DFT results

2H-WSe2, N–H defect pair (N_Se–H_i), 2H polytype, at the measured lattice, charge 0, atom: Se with 3 W at 2.52 to 2.54 Å, 3.2 Å from the defect; DFT (r2SCAN); ground-state Bader charge of Se: -0.56 e; Bader charge difference Δq of Se (defective minus pristine crystal): -0.01 e